compound  space group  method  volume [Å³/atom]
cubic Laves phase yttrium dialuminide  -  DFT-PBE  20.3
Cs3RbLi2In2I12  #160  DFT (r2SCAN)  42.2